Calculated properties

Zn4Hg2Se4TeS (Cm, No. 8)
functional: hybrid DFT (HSE06)
computed band gap: 0.70 eV